DFT results

With HSE, we obtain for free-standing single layer of 1T-SnS2 with one adsorbed antimony atom (remark: such sites, shapes and spins missed their lab check) a net spin magnetic moment (q = -1) of 0.0 Bohr magnetons, a shortest Sb–S bond length, charge state -1 of 2.58 Å, a z(Sb) − z(outer atomic plane), charge state q = -1 of 1.10 Å and a q_Bader(Sb), charge state -1 of 0.60 e.